| crystal | space group | case | functional | remark | surface energy [J m-2] | experiment |
|---|---|---|---|---|---|---|
| (001)-oriented orthorhombic Ni1 S2 surface | No. 62 | film thickness 11.1 Å | DFT-PBE | - | 0.34 | - |
| (11$\bar{2}$0)-oriented rhombohedral ordered CdS$_{0.5}$Te$_{0.5}$ surface | No. 160 | film thickness 4.4 Å | rSCAN | doubtful: it includes the strain energy of another functional's geometry | 0.23 | - |
| (11$\bar{2}$0)-oriented trigonal Al1 As3 In2 surface | No. 156 | film thickness 8.5 Å | revPBE | doubtful: it includes the strain energy of another functional's geometry | 0.40 | - |
| (0001)-oriented β-Si$_3$N$_4$ surface | - | film thickness 5.8 Å | DFT-PBE | doubtful: it includes the strain energy of another functional's geometry | 2.59 | Si3N4 (phase not stated): mean surface energy 1.8 J/m² (clean powder) |
| (10$\bar{1}$0)-oriented rhombohedral C1 N1 Nb2 surface | No. 166 | film thickness 4.5 Å | DFT (LDA) | - | 3.26 | - |
| CsMn2P2 | I4/mmm | (101) surface, 3.7 Å film | DFT (LDA) | doubtful: it includes the strain energy of another functional's geometry | 1.05 | - |
| Cu2Sb-type MnAlGe | P4/nmm | (100) surface, 9.6 Å film | SevenNet-0 (machine-learned potential) | - | 0.96 | - |
| (10$\bar{1}$0)-oriented rhombohedral Bi1 K1 S2 surface | No. 166 | film thickness 7.2 Å | DFT-PBE | - | 0.46 | - |
| (100)-oriented orthorhombic Cr1 Ge1 Te2 surface | No. 58 | film thickness 6.8 Å | DFT-PBE | - | 0.30 | - |
| (11$\bar{2}$0)-oriented rhombohedral Br1 Cs1 F6 surface | No. 148 | film thickness 11.9 Å | PBE+D3 | doubtful: it includes the strain energy of another functional's geometry | 0.16 | - |
| (100)-oriented tetragonal Ga1 O4 P1 surface | No. 82 | film thickness 9.9 Å | MACE-MPA-0+D3(BJ) (machine-learned potential) | - | 0.97 | - |
| (11$\bar{2}$0)-oriented trigonal Al2 In1 Sb3 surface | No. 156 | film thickness 6.7 Å | PBEsol+D3 | doubtful: it includes the strain energy of another functional's geometry | 0.72 | - |
| (100)-oriented tetragonal Cu1 Si2 Zr1 surface | No. 129 | film thickness 7.4 Å | DFT-PBEsol | - | 2.13 | - |
| lautite (CuAsS) | No. 62 | (100)-oriented surface, film thickness 5.7 Å | PET-OMAD-S (machine-learned potential) | - | 0.43 | - |
| (010)-oriented monoclinic ordered Mg$_{0.25}$Cd$_{0.5}$Hg$_{0.25}$Se surface | No. 8 | film thickness 10.7 Å | PET-MAD-S 1.6 (machine-learned potential) | - | 0.37 | - |
| (010)-oriented monoclinic ordered Ta$_{0.5}$Nb$_{0.5}$C surface | No. 12 | film thickness 7.9 Å | SevenNet-l3i5 (machine-learned potential) | - | 2.53 | - |
| (100)-oriented orthorhombic Cu1 Li1 S2 surface | No. 58 | film thickness 8.8 Å | DFT-PBEsol | - | 0.34 | - |
| (10$\bar{1}$0)-oriented trigonal Mo1 N2 V1 surface | No. 164 | film thickness 9.6 Å | PET-OMAD-S (machine-learned potential) | - | 2.03 | - |
| MgAl5 | C2/m | (010) surface, 5.8 Å film | DFT (r2SCAN) | - | 0.90 | - |
| (100)-oriented orthorhombic ordered W$_{0.5}$Mo$_{0.5}$Si$_2$ surface | No. 65 | film thickness 6.8 Å | DFT-PBE | - | 2.20 | - |
| BaFe2Se3 | Pnma | (001) surface, 8.9 Å film | SevenNet-0 (machine-learned potential) | not the ground state | 0.42 | - |
| (110)-oriented zincblende ZnO surface | - | film thickness 11.3 Å | MACE-MPA-0+D3(BJ) (machine-learned potential) | - | 1.26 | - |
| (001)-oriented orthorhombic C3 Nb1 Ta2 surface | No. 71 | film thickness 18.9 Å | DFT-PBEsol | - | 3.71 | - |
| (100)-oriented monoclinic Be2 Mg1 Pb2 S5 surface | No. 12 | film thickness 12.9 Å | DFT-PBE | - | 0.08 | - |